Compound & Space group & Case & Functional & Calculated bandgap energy [eV] & experiment \\
\hline
Nb$_2$Mo$_4$IrPt & #6 & +1.6% strain along [010], no Poisson relaxation & PW91 & 0.00 & - \\
K2NiF4-type Ca2GeO4 & I4/mmm & at 5 GPa & HSE03 & 5.14 & - \\
zinc-blende CdS & F-43m & - & r²SCAN & 1.51 & band gap = 2.5 eV (cubic, 298 K) \\
rutile CoF$_2$ & - & - & PBE & 0.49 & - \\
Co$_3$NiSi$_4$ & #146 & biaxial ε$_∥$ = +1%, (11-20) plane & LDA & 0.00 & - \\
WSnO4 & Pnna & -2.4% biaxial strain in the (010) plane & HSE06@PBE & 1.52 & unstrained WSnO4 (α, Pnna): band gap = 1.7 eV (approximate) \\
HfSn$_2$GeO$_8$ & #6 & - & HSE06 & 3.39 & - \\
PtAu$_4$ & #229 & in the unit cell of PtHg$_4$ & PBEsol & 0.00 & - \\
TaCuS$_2$ & #186 & biaxial ε$_∥$ = -1.5%, (0001) plane & LDA & 0.00 & - \\
Bi2Sb2Se3Te3 & R3m & - & PBE+D3(BJ) & 0.22 & - \\
Cs$_2$Na$_2$Sb$_2$O$_5$ & #8 & biaxial ε$_∥$ = +2%, (010) plane & HSE06@PBE & 3.74 & - \\
MgGe$_2$ZrO$_5$ & #156 & biaxial ε$_∥$ = +0.75%, (0001) plane & r2SCAN+rVV10 & 1.33 & - \\